Calculated properties

Calculations on Ca$_2$CuH$_6$ (space group Fm-3m, #225) with DFT-r2SCAN yield a density of 2.88 g/cm^3, a formation energy ΔE$_{cp}$ relative to the most competing phases of 99 meV/atom, a crystal binding energy relative to isolated atoms of 2.80 eV/atom and a density of states at the Fermi energy of 0.28 per eV per atom.